DFT results

Crystal; Space group; System; Method; Volume per atom [A^3/atom]
C5 Ni4 Ta6; P4/mmm, No. 123; nonmagnetic calculation; r²SCAN; 11.5